Within HSE06, Mg2ZnAl3Sb3Te3 (space group Cm) is found to have a computed E_gap of 2.15 eV.
Within PBEsol, La₄Pd₂Ag₅ (100) (space group P2/m) (14.8 Å thick) is found to have a computed E_gap of 0.00 eV.
The (001) surface of La2Pd2Au3 (space group C2/m) (6.7 Å film) was studied in r2SCAN+SOC, where its computed E_gap equals 0.00 eV.
Within LAK, AgZn₂AlO₄ (space group Fmm2) is found to have a computed E_gap of 0.96 eV.
Ag₃CuIn₃ (101̄0) (space group P6₃/mmc) (14.4 Å thick) was studied in r2SCAN+D3(BJ)-ATM, where its computed E_gap equals 0.00 eV.
Within HSE06, Ge₂C (110) (space group I4₁/amd) (11.0 Å thick) is found to have a computed E_gap of 0.00 eV.
A15 Ta₃Pt was studied in N12-SX, where its computed E_gap equals 0.00 eV. When Ta3Pt (Pm-3n) is measured, the band gap is 0 eV (A15, a metal, no gap).
ordered In₀.₂Al₀.₈P₀.₆As₀.₄ (space group Imm2) was studied in HSE06, where its computed E_gap equals 2.21 eV.
Within HSE06, Ta₂VFe (110) (space group Fm3̄m) (10.8 Å thick) is found to have a computed E_gap of 0.00 eV.
Within HSE06, the (11-20) surface of PbCd2STe2 (space group P3m1) (9.3 Å film) is found to have a computed E_gap of 2.37 eV.
Within PBEsol, BaNiSi (100) (space group P4/nmm) (10.0 Å thick) is found to have a computed E_gap of 0.00 eV.
Within r2SCAN, ZrTi₂V₂N₅ (001) (space group I4/mmm) (10.6 Å thick) is found to have a computed E_gap of 0.00 eV.